Simulation summary

## Pt₃CoB₄ (Pm)
PBE results
near-Fermi-level density of states (DOS, window half-width ≈ 0.2 eV): 0.242 states/eV per atom

## 2H-AlP, uniaxially strained by +2% along [1-100], zero transverse strain
PBEsol results
wavenumber of the lowest-lying optical phonon at the Brillouin zone centre (negative if imaginary): 100.7 cm-1
mean high-frequency relative permittivity: 8.416
zero-frequency electronic refractive index (directional average): 2.901
experiment: unstrained AlP (sphalerite, F-43m): electronic permittivity 7.5 (derived from refractive index measurements); unstrained AlP (zincblende, F-43m): refractive index 3 (at 500 nm)

## SrTiO₃ (Amm2), +2% biaxial strain in (010), no Poisson relaxation
GW (G₀W₀@PBEsol) results
calculated lowest direct bandgap: 4.355 eV
experiment: unstrained SrTiO3 (cubic perovskite, Pm-3m): smallest direct gap 3.75 eV (Γ-Γ)

## NiAs-type ZrTe
PBE results
remark: doubtful
mean Fermi velocity ⟨v_F⟩: 3.038 10⁵ m/s

## ZrN (P6₃/mmc), initial structure: wurtzite
PBEsol results
near-Fermi-level density of states (DOS, window half-width ≈ 0.4 eV): 0.418 states/eV per atom
total energy with respect to the NiAs structure type: -170.8 meV per atom

## Pd2TeSe3 (P21), -1.5% biaxial strain in the (010) plane
PBE results
near-Fermi-level density of states (DOS, window half-width ≈ 0.4 eV): 0.558 states/eV per atom

## MoVP2F2 (P-6m2)
rev-vdW-DF2 results
magnetic moment per atom: 0.11 μB/atom

## In4Ga2NSb5 (P3m1)
PBEsol results
cell volume per atom: 29.2 A^3/atom